Computed values

r2SCAN+rVV10 gives Rh2CuSn2 (Pmma) a mean atomic volume of 17.0 Å3/atom.

r2SCAN+rVV10 gives TlAgO₂ (No. 166) a bulk modulus B of 110 GPa.

r2SCAN+rVV10 predicts that Ta2PdSe6 (C2/m) has a bulk modulus B of 42 GPa.

DFT-r2SCAN gives U3Fe4Ge4 (Immm) a mean energy for a set of vacant lattice sites of 1.63 eV.